First-principles data

[PBEsol] SrCa3Bi6 (C2): density = 7.562 g/cm³, mean distance to the nearest neighbour = 3.267 Å, lattice constant a = 9.070 Å, lattice constant b = 9.151 Å, lattice constant c = 8.835 Å, β of the conventional cell = 118.9 °
[r2SCAN] Ba2Sr4ZrO8 (I4/mmm): density = 5.005 g/cm³, mean distance to the nearest neighbour = 2.386 Å, lattice constant a = 7.334 Å, lattice constant c = 10.42 Å, mean distance from Sr to its 6 nearest neighbours = 2.621 Å, mean distance from Ba to its 6 nearest neighbours = 2.624 Å
[r2SCAN] Zn₆STe₅ (#21): density = 5.466 g/cm³, mean distance to the nearest neighbour = 2.532 Å, lattice constant a = 6.000 Å, lattice constant b = 17.94 Å, lattice constant c = 5.996 Å, mean distance from the Zn site to its 4 nearest neighbours = 2.598 Å
[PBEsol] Ba4Tl3InBi3As (Cm): density = 7.388 g/cm³, mean distance to the nearest neighbour = 3.155 Å, lattice constant a = 23.57 Å, lattice constant b = 4.816 Å, lattice constant c = 8.381 Å, β of the conventional cell = 110.7 °
[r2SCAN] TiMo₂Mn (#216): density = 8.553 g/cm³, mean distance to the nearest neighbour = 2.649 Å, lattice constant a = 6.117 Å, mean distance from the Ti site to its 8 nearest neighbours = 2.649 Å
[r2SCAN] In4AlGaAs4Sb2 (P1): density = 5.338 g/cm³, mean distance to the nearest neighbour = 2.565 Å, lattice constant a = 7.478 Å, lattice constant b = 7.478 Å, lattice constant c = 7.479 Å, mean distance from Al to its 4 nearest neighbours = 2.540 Å
[HSE06] AlIn3AsSb3 (Pmm2): density = 5.319 g/cm³, mean distance to the nearest neighbour = 2.676 Å, lattice constant a = 4.467 Å, lattice constant b = 8.997 Å, lattice constant c = 6.305 Å, mean distance from the In site to its 4 nearest neighbours = 2.787 Å
[r2SCAN] MgScZnSn (F-43m): density = 5.173 g/cm³, mean distance to the nearest neighbour = 2.978 Å, lattice constant a = 6.877 Å, mean distance from the Zn site to its 8 nearest neighbours = 2.978 Å
[r2SCAN] NbIr₃ (#194): density = 18.75 g/cm³, mean distance to the nearest neighbour = 2.735 Å, lattice constant a = 5.544 Å, lattice constant c = 4.455 Å, mean distance from the Nb site to its 12 nearest neighbours = 2.765 Å [observed: NbIr3 (L12, Pm-3m): density 18.8 g/cm³]
[r2SCAN] W₄Rh (#139): density = 17.83 g/cm³, mean distance to the nearest neighbour = 2.705 Å, lattice constant a = 3.171 Å, lattice constant c = 15.52 Å, mean distance from the Rh site to its 14 nearest neighbours = 2.913 Å
[r2SCAN] Mg₂ZnS₃ (#193): density = 3.103 g/cm³, mean distance to the nearest neighbour = 2.368 Å, lattice constant a = 6.370 Å, lattice constant c = 6.399 Å, mean distance from the S site to its first shell of neighbours = 2.246 Å
[r2SCAN] ordered Si₀.₅Ge₀.₅ (#58): density = 3.926 g/cm³, mean distance to the nearest neighbour = 2.368 Å, lattice constant a = 6.455 Å, lattice constant b = 6.748 Å, lattice constant c = 3.912 Å, mean distance from the Ge site to its first shell of neighbours = 2.397 Å
[r2SCAN] cubic BN, uniaxial strain ∥ [001]: +1%: density = 3.482 g/cm³, mean distance to the nearest neighbour = 1.567 Å, shortest distance from B to its first shell of neighbours = 1.567 Å, longest distance from B to its first shell of neighbours = 1.567 Å, mean transverse strain = -0.169 % [observed: unstrained BN (zincblende, F-43m): density 3.45 g/cm³ (298 K)]
[r2SCAN] ordered Zr₀.₅Ti₀.₅W₂Mo₃ (#12): density = 12.45 g/cm³, mean distance to the nearest neighbour = 2.721 Å, lattice constant a = 9.033 Å, lattice constant b = 6.346 Å, lattice constant c = 7.119 Å, β of the conventional cell = 108.5 °
[HSE06] AcLuS₃ (#63): density = 6.676 g/cm³, mean distance to the nearest neighbour = 2.724 Å, lattice constant a = 4.003 Å, lattice constant b = 12.80 Å, lattice constant c = 9.671 Å, mean distance from the S site to its 2 nearest neighbours = 2.691 Å
[r2SCAN] Hf₂N₂O (#139): density = 7.767 g/cm³, mean distance to the nearest neighbour = 2.016 Å, lattice constant a = 3.981 Å, mean distance from the Hf site to its 5 nearest neighbours = 2.094 Å
[PBEsol] LiCd₂Ti₆C₃ (#8): density = 5.295 g/cm³, mean distance to the nearest neighbour = 2.311 Å, lattice constant a = 5.264 Å, lattice constant b = 9.129 Å, lattice constant c = 7.458 Å, β of the conventional cell = 103.8 °
[r2SCAN] YGeNO₂ (#74): density = 6.404 g/cm³, mean distance to the nearest neighbour = 1.998 Å, lattice constant a = 5.313 Å, lattice constant b = 7.412 Å, lattice constant c = 5.466 Å, mean distance from the Y site to its 11 nearest neighbours = 2.641 Å
[PBEsol] WNb₃Si₃Ge (#6): density = 8.215 g/cm³, mean distance to the nearest neighbour = 2.583 Å, lattice constant a = 5.475 Å, lattice constant b = 2.948 Å, lattice constant c = 7.759 Å, β of the conventional cell = 90.14 °
[r2SCAN] ordered GaSb₀.₅As₀.₅ (#156), 3/3 SL: density = 5.413 g/cm³, mean distance to the nearest neighbour = 2.522 Å, lattice constant a = 4.178 Å, lattice constant c = 20.46 Å, mean distance from As to its 4 nearest neighbours = 2.511 Å, mean distance from Sb to its 4 nearest neighbours = 2.609 Å
[r2SCAN+rVV10] ZrMn₂S₆ (#164): density = 3.686 g/cm³, mean distance to the nearest neighbour = 2.424 Å, lattice constant a = 3.489 Å, lattice constant c = 16.81 Å, mean distance from the Zr site to its 6 nearest neighbours = 2.528 Å
[r2SCAN] LiNi₂Si (#225): density = 6.130 g/cm³, mean distance to the nearest neighbour = 2.376 Å, lattice constant a = 5.487 Å, mean distance from the Ni site to its 8 nearest neighbours = 2.376 Å
[r2SCAN] MgSbS (#31): density = 4.256 g/cm³, mean distance to the nearest neighbour = 2.489 Å, lattice constant a = 3.539 Å, lattice constant b = 5.805 Å, lattice constant c = 6.766 Å, mean distance from the Mg site to its 6 nearest neighbours = 2.781 Å
[HSE06] CdHfO3 (Cmcm): density = 9.149 g/cm³, mean distance to the nearest neighbour = 2.130 Å, lattice constant a = 3.134 Å, lattice constant b = 10.20 Å, lattice constant c = 7.698 Å, mean distance from the Cd site to its 8 nearest neighbours = 2.492 Å